According to r2SCAN, a gallium substitutional on tantalum in alpha-ditantalum carbide (No. 164) (8.33% Ga-doped) has a cell length a of 3.103 Å, a c-axis lattice parameter of 4.953 Å, an average bond length at the dopant site (3 nearest neighbors) of 2.439 Å and a ΔV/V (per-atom volumes) of -0.293 %.